[DFT (r2SCAN)] additional B atom in a-WSi2, in one cell, at the highest saddle of the easiest endless path, with nearby atoms Si 1.96, Si 2.03, W 2.16, W 2.28, W 2.50 Å away (remark: a learned potential made the glass): imaginary vibrational frequency of B in the fixed host, lowest of three modes = 177 cm-1, middle of the three B normal-mode frequencies in a rigid host = 548 cm-1, vibrational frequency ν_max of B (highest of 3 modes, fixed host) = 755 cm-1